DFT results

bare RuAl(110), F atom (bonded to Al and Ru of the surface) of reacted HF (split into F (on Al and Ru) and H (on Ru)), coverage 1.00 per nm² by r2SCAN+rVV10 (remark: other products may be lower) => r(F_ads–Al_surf) 1.76 Å, r(F_ads–Ru_surf) 2.42 Å, height z (z = 0 at the top heavy atom of the adsorbate-free surface) 1.5 Å
clean (0001)-oriented α-Al$_{2}$O$_{3}$ surface, F atom (bonded to Al of the surface; one of 3 alike) of reacted NF3 (split into NO (with O from the slab, with no bond to the surface) and 3 × F (on Al)), surface coverage 0.73 nm⁻² by r2SCAN+rVV10 (remark: other products may be lower) => r(F_ads–Al_surf) 1.70 Å, height z (z = 0 at the top heavy atom of the adsorbate-free surface) 2.1 Å